Computed values

SCAN predicts that Nb2WMoSe8 (Pmm2) (remark: doubtful: it includes the strain energy of another functional's geometry) has an E_form of -0.7 eV atom⁻¹.

PBEsol+SOC gives an atomically thin sheet of NpI3 an electron affinity χ of 4.3 eV.

r²SCAN gives Sr2Mg2ZnCu3Si4 (Cm) an average DOS within approximately ±0.4 eV of the Fermi level of 0.372 states/eV per atom, a Hill shear modulus of 49.61 GPa, a VRH Young's modulus of 121.1 GPa, a Poisson's ratio (Voigt–Reuss–Hill average) of 0.220, a longitudinal sound speed in the polycrystalline material of 5.605 km/s and a transverse acoustic velocity v_T in polycrystalline form of 3.358 km/s.

PBEsol predicts that Ag2CuSn9 (C2/m) (on the lattice of Ag2CuIn9) has an average DOS within approximately ±0.4 eV of the Fermi level of 0.424 states/eV per atom.